{"compound": "β-Si3N4(0001) with 6.0 NH2 and 6.0 NH per nm²", "system": "reaction N-H* + GaEt3 → N-GaEt2* + C2H6 (first ligand exchange), 1.50 nm² cell", "method": "r2SCAN+rVV10", "length of the new Ga-N bond in the product [Å]": 1.83}
{"compound": "amorphous multicomponent oxide with In, Ga and Zn cations in a mole ratio of 2:3:1", "system": "O atom (bonded to 2 Ga and 2 Zn; 2.65 Å from the defect) at an O vacancy holding two H (charge +2; as one H on metal and a hydroxyl; the missing O was bonded to 1 In and 2 Ga; nearest metals Ga at 2.0 Å, In at 2.0 Å, Ga at 2.5 Å, Zn at 3.5 Å and Ga at 3.5 Å)", "method": "r2SCAN meta-GGA", "remark": "such values missed their lab check; a learned potential made the glass", "quadrupole coupling C_Q of ¹⁷O [MHz]": -1.93, "field-gradient asymmetry η": 0.51}
{"compound": "sublimation Zn4(C5H9O)4(Et)4(s) → Zn4(C5H9O)4(Et)4(g) (C5H9O has SMILES [O-]C1CCCC1)", "system": "crystal of discrete molecules, P21, 2 f.u. per primitive cell", "method": "PBE0-D4//rev-vdW-DF2", "remark": "the same calculation in rev-vdW-DF2 missed its lab check on differences between like compounds", "static sublimation energy (no vibrations) [kJ/mol]": 157.3, "sublimation enthalpy at 298 K (estimated as the static energy minus 2RT) [kJ/mol]": 152.3, "D4 dispersion part of the static sublimation energy [kJ/mol]": 182.4}
{"compound": "amorphous HfO2 with 6.7 OH/nm²", "system": "reaction O-H* + HfCp(NMe2)3 → O-Hf(C5H5)(NMe2)2* + HNMe2 (HfCp(NMe2)3 = (cyclopentadienyl)tris(dimethylamido)hafnium) at a full inhibitor layer of butylamine (bound by BuNH2 + OH* → C4H10N* + H2O; 4.2 per nm²), less one molecule per cell,, supercell area 1.19 nm², p_gas = 10 Pa", "method": "transition-state theory on rev-vdW-DF2//r2SCAN+rVV10", "remark": "not checked against measurements; a surface atom is drawn up, over an unknown barrier; from a constrained structure, not a true saddle; one patch of a glass that a learned potential made; the separated products may be too high; the top may be a constrained point on the way into the layer; with estimated vibrations", "log10 of the net rate per site in s⁻¹, ignoring competing reactions (150 °C)": -16.5, "log10 of the net rate per site in s⁻¹, ignoring competing reactions (250 °C)": -14.7, "log10 of the net rate per site in s⁻¹, ignoring competing reactions (350 °C)": -13.5}